{"formula": "NiAs-type TiSe", "case": "(112̄0) facet, 8.4 Å thick film", "xc": "DFT-r2SCAN", "avg. NN distance r_NN [Å]": 2.503, "film thickness measured between the outermost atomic centers [Å]": 7.244, "shortest interatomic distance [Å]": 2.408}
{"formula": "Cd₅SeTe₄", "sg": "#82", "xc": "Stillinger-Weber (force field)", "atomic volume [Å^3/atom]": 32.6}
{"formula": "Ta4AuC2P", "sg": "P-6m2", "case": "neutral Au vacancy, 32-atom cell, from the pure elements", "xc": "OFR2", "remark": "doubtful: it includes the strain energy of another functional's geometry", "defect formation enthalpy ΔH_f [eV]": 2.44}
{"formula": "Au₂GeSb", "sg": "#166", "case": "neutral Sb vacancy (V_Sb), 28-atom host supercell, chemical potentials taken from the elemental phases", "xc": "PET-MAD-S 1.6 (machine-learned potential)", "remark": "doubtful: the cell's symmetry or starting geometry may have kept it from a lower structure", "defect formation enthalpy ΔH_f [eV]": 0.18}
{"formula": "Y₄BiTe₃", "sg": "#65", "xc": "OFR2", "mean density of states in a window of roughly ±0.4 eV centred on E_F [states/eV per atom]": 0.519}
{"formula": "Pd₂NiAu", "sg": "#166", "case": "(112̄0) facet, 5.5 Å thick film", "xc": "DFT-HSE06", "remark": "doubtful: it includes the strain energy of another functional's geometry", "surface energy per unit area [J/m^2]": 1.52}
{"formula": "SrPt₂Ge", "sg": "#194", "case": "(101̄0) facet, 3.8 Å thick film", "xc": "DFT-PBEsol", "work function Φ [eV]": 4.48}
{"formula": "Ru₂Co₅", "case": "slab model of the (0001) surface, ≈14-Å-thick layer, film plane {111} in the underlying cubic frame, outermost Ru exchanged for Cu", "xc": "DFT-PBEsol", "magnetic moment [μB/atom]": 1.20}
{"formula": "Sc3CuZn3Si2", "sg": "P31m", "case": "neutral Sc-on-Zn antisite, 27-atom cell, from the pure elements", "xc": "BEEF-vdW", "remark": "doubtful: it includes the strain energy of another functional's geometry", "defect formation enthalpy ΔH_f [eV]": 0.95}
{"formula": "RuCuO₄", "sg": "#14", "case": "(010) facet, 8.7 Å thick film", "xc": "MS-PBEl", "remark": "doubtful: it includes the strain energy of another functional's geometry", "surface energy per unit area [J/m^2]": 0.47}
{"formula": "Sc₂NiAl₈", "sg": "#123", "xc": "r2SCAN+SOC", "mean density of states in a window of roughly ±0.4 eV centred on E_F [states/eV per atom]": 0.303}
{"formula": "Ni8Cu3", "sg": "C2/m", "case": "neutral Cu-on-Ni antisite (next to 2 Cu and 10 Ni), 33-atom cell", "xc": "DFT-HSE06", "total magnetization of the cell [Bohr magnetons]": 18.6, "maximum atom-resolved spin moment [Bohr magnetons]": 1.015}
{"formula": "PdNiCu₂", "sg": "#166", "case": "(101̄0) facet, 4.5 Å thick film", "xc": "DFT-PBEsol", "work function Φ [eV]": 4.95}
{"formula": "In₂Al₃P₂As₃", "sg": "#5", "case": "(100) facet, 4.5 Å thick film", "xc": "DFT-HSE06", "calculated band gap [eV]": 0.53}
{"formula": "WMo2NbC4", "sg": "Imm2", "xc": "DFT-r2SCAN", "calculated band gap [eV]": 0.00}
{"formula": "Sc₄IrCu₂Zn", "sg": "#166", "case": "(101̄0) facet, 5.3 Å thick film", "xc": "DFT-PBEsol", "mean density of states in a window of roughly ±0.2 eV centred on E_F [states/eV per atom]": 0.897}
{"formula": "In₅Al₂N₃As₄", "sg": "#160", "xc": "DFT-HSE06", "mean density of states in a window of roughly ±0.4 eV centred on E_F [states/eV per atom]": 0.060}
{"formula": "Ba5Ca", "sg": "P-62m", "case": "(10-10) surface, 12.8 Å film", "xc": "DFT-r2SCAN", "remark": "doubtful: the cells may differ in a second way, such as a distortion that only some of them made, so their differences needn't come from the stated change", "mean density of states in a window of roughly ±0.2 eV centred on E_F [states/eV per atom]": 1.654}
{"formula": "MoN", "sg": "#194", "case": "Lu substitutional on Mo (Lu_Mo) (site 1 of 2), 1 in every 16 substituted", "xc": "optB86b-vdW", "remark": "doubtful: it includes the strain energy of another functional's geometry", "substitution energy [eV]": -1.92}
{"formula": "tetragonal SrHfO₃", "case": "Ta substitutional on Sr (Ta_Sr), 1 in every 8 substituted", "xc": "DFT-PBEsol", "substitution energy [eV]": 7.34}
{"formula": "Mg₂ZnCd₃SeSTe₄", "sg": "#8", "xc": "MACE-MPA-0 (machine-learned potential)", "enthalpy of formation [eV/atom]": -0.70}
{"formula": "Sb₂AsSe₂", "sg": "#12", "case": "Sn substitutional on Sb (Sn_Sb) (3-fold site), 1 in every 12 substituted", "xc": "r2SCAN+rVV10", "remark": "doubtful: it includes the strain energy of another functional's geometry", "substitution energy [eV]": 0.30}
{"formula": "CsRbCd₂P₂", "sg": "#164", "case": "(112̄0) facet, 4.4 Å thick film", "xc": "mBEEF", "electron affinity [eV]": 1.11}
{"formula": "Ni8In", "sg": "I4/mmm", "case": "(100) surface, 7.6 Å film", "xc": "BEEF-vdW", "magnetic moment [μB/atom]": 0.45}